Computed values

- aqueous [Mg(C3H2O4)(H2O)4], octahedral, singlet, ligand bound by 2 carboxyl O; ligand, in any protonation state: malonate: B3LYP-D4/C-PCM with no outer waters d(O–H) of the most positively charged hydrogen 0.970 Å, zero-point energy 396.8 kJ/mol, Mg coordination number 6